Calculated properties

PBEsol ΔSCF on r²SCAN+rVV10 geometries gives a C atom (in C9H17N2Zr; bonded to H, 2 C and Zr; one of 5 alike) of the adsorbed product of the step O-H* + ZrCp(NMe2)3 → O-Zr(C5H5)(NMe2)2* + HNMe2 on hydroxylated monoclinic HfO2(-111), with 2.3 terminal OH, 2.3 bridging OH and 2.3 H2O per nm² (coverage 0.76 per nm²) (remark: not checked against measurements; the product may have lower forms) a C 1s core-level shift (CLS) vs. C bonded to H, 2 C and Zr in gas-phase ZrCp(NMe2)3 of -0.53 eV. PBEsol ΔSCF on r²SCAN+rVV10 geometries gives a C atom (in a molecule with no bond to the surface; bonded to 2 H and 2 C; one of 2 alike) of intact adsorbed butanal on (101) face of alpha-cristobalite SiO2 with 2.4 O-bound trimethylsilyl groups and 2.4 OH groups per square nanometre (θ = 0.61 nm⁻²) (remark: not checked against measurements; one of several forms of this termination; at best metastable, as a reacted form is lower) a core-level C 1s binding-energy shift (relative to C bonded to 2 H and 2 C in gaseous butanal, a mean over 2 such atoms) of -0.94 eV. PBEsol ΔSCF on r²SCAN+rVV10 geometries gives a C atom (in C2H6N; bonded to 3 H and N; one of 2 alike) of reacted Hf(NMe2)4 (split into C6H18HfN3 (on Mo and O) and C2H6N (on Mo)) on half-monolayer (2×1) phase of O in triply coordinated sites on Mo(110) (θ = 0.89 nm⁻²) (remark: not checked against measurements; other products may be lower) a core-level C 1s binding-energy shift (relative to C bonded to 3 H and N in gaseous Hf(NMe2)4, a mean over 8 such atoms, after adding the adsorbate-free surface's work function) of -0.57 eV. RPBE ΔSCF on r²SCAN+rVV10 geometries predicts that a C atom (in C2H6N; bonded to 3 H and N; one of 2 alike) of the adsorbed product of the step Ta(NMe2)5 → Ta(NMe2)4* + NMe2* on bare Cu(111) (coverage 1.14 per nm²) (remark: not checked against measurements; the product may have lower forms; the hole is probably overscreened in this small cell) has a C 1s BE shift (adsorbate-free surface WF added, ref. C bonded to 3 H and N in PDMAT gas) of -0.67 eV. r²SCAN ΔSCF on r²SCAN+rVV10 geometries gives a C atom (bonded to O and Co) of intact adsorbed Co(CO)3(NO) on bare Ru(0001) (coverage 0.99 per nm²) (remark: not checked against measurements; partly dissociated, with a bond stretched by over 18%) a C 1s BE shift (adsorbate-free surface WF added, ref. C bound to O and Co in Co(CO)3(NO) gas) of -2.96 eV, an initial-state part of the C 1s shift (relative to C bonded to O and Co in gaseous Co(CO)3(NO), after adding the adsorbate-free surface's work function) of -0.30 eV and a final-state (screening) part of the C 1s shift (relative to C bonded to O and Co in gaseous Co(CO)3(NO), after adding the adsorbate-free surface's work function) of -2.66 eV. r²SCAN ΔSCF on r²SCAN+rVV10 geometries predicts that a C atom (bonded to 3 H and C; one of 2 alike) of intact adsorbed ZnEt2 on amorphous InGaZnO4 with 6.9 OH groups/nm² (θ = 0.43 nm⁻²) (remark: not checked against measurements; one small patch, and a learned potential made the glass; the surface is metastable, as it has a lower form) has a core-level C 1s binding-energy shift relative to C bonded to 3 H and C in gaseous ZnEt2 of -1.27 eV, an initial-state part of the C 1s shift (relative to C bonded to 3 H and C in gaseous ZnEt2) of -0.02 eV and a screening part of the C 1s XPS binding-energy shift relative to C bonded to 3 H and one C in gas-phase DEZ of -1.25 eV. PBEsol ΔSCF on r²SCAN+rVV10 geometries predicts that a C atom (in C9H21O3Ti; bonded to 3 H and C; C-C 1.51 Å; one of 4 alike) of the adsorbed product of the step Ti(OiPr)4 → Ti(OiPr)3* + OiPr* on bare (10-10) facet of hexagonal wurtzite ZnO (θ = 0.75 nm⁻²) (remark: not checked against measurements; the product may have lower forms) has a core-level C 1s binding-energy shift (relative to C bonded to 3 H and C in gaseous Ti(OiPr)4) of -0.25 eV. HSE06 ΔSCF on r²SCAN+rVV10 geometries gives a C atom (bonded to 3 H and Si; C-Si 1.85 Å; one of 2 alike) of intact adsorbed SiMe3(NMe2) on adsorbate-free Si(111) (2×2) surface with adatoms and rest atoms (θ = 0.65 nm⁻²) (remark: not checked against measurements; the real surface's full reconstruction is left out) a C 1s core-level shift relative to C bonded to 3 H and one Si in gas-phase SiMe3(NMe2) of 0.07 eV. HSE06 ΔSCF on r²SCAN+rVV10 geometries gives a C atom (bonded to H, 2 C and Mg; one of 10 alike) of intact adsorbed MgCp2 on β-Si3N4(0001) slab terminated by 6.0 OH and 6.0 NH per square nanometer of surface (θ = 0.67 nm⁻²) (remark: not checked against measurements; the surface is metastable, as it has a lower form) a chemical shift of the C 1s binding energy against C with H, 2 C and Mg neighbours in magnesocene vapour of -1.10 eV. PBEsol ΔSCF on r²SCAN+rVV10 geometries gives a C atom (in C6H14AlO2; bonded to H, O and 2 C; one of 2 alike) of the adsorbed product of the step O-H* + Al(OiPr)3 → O-Al(OiPr)2* + iPrOH on hydroxylated α-Al2O3(0001), with 15.3 bridging OH per nm² (coverage 0.73 per nm²) (remark: not checked against measurements; the product may have lower forms) a core-level C 1s binding-energy shift (relative to C bonded to H, O and 2 C in gaseous Al(OiPr)3) of -1.73 eV.